Simulation summary

Formula & Symmetry & Theory & Electronic density of states near the Fermi level (within about 0.4 eV) [states/eV per atom] \\
\hline
Hf₇ZrC₈ & C2/m & PBEsol & 0.145 \\